DFT results

formula, symmetry, system, method, remark, result, measured
HfPbGe2O8, Cmm2, -, GGA-PBEsol, without LO-TO splitting, highest optical phonon frequency at Γ 776 cm⁻¹, -
LuScNb2O8, I-4m2, -, GGA-PBEsol, without LO-TO splitting, highest optical phonon frequency at Γ 923 cm⁻¹, -
Cd4SnSe5, I4/mmm, uniaxially strained by -1% along [110], PET-MAD-S 1.6 (machine-learned potential), -, volume 24 A^3/atom, -
SrZn2O3, Immm, -, MACE-MPA-0+D3(BJ) (machine-learned potential), without LO-TO splitting, highest optical phonon frequency at Γ 539 cm⁻¹, -
SrTiPt2Ga, I-4m2, -0.5% (001) biaxial strain, HISS, -, "density of electronic states g(E) within roughly 0.2 eV on either side of the Fermi level 0.677 states/eV per atom; strain energy 0.515 meV per atom; average in-plane normal stress (+ tensile, − compressive) -0.568 GPa", -
Sn2GePb9, P3m1, -, HISS, -, calculated bandgap energy 0.0 eV, -
ferroelectric orthorhombic hafnium(IV) oxide, -, uniaxially strained by -2% along [010], DD-RSH-CAM, -, calculated lowest direct band-gap energy E_dir 7.215 eV, unstrained HfO2 (phase not stated): smallest direct gap 5.9 eV
Ba2TcH7, Cm, -, HSE, -, electron effective mass 0.92 m₀, -